DFT results

Crystal, Symmetry, Functional, Compression modulus [GPa]
RhPd3, #221, PET-OMAD-S (machine-learned potential), 210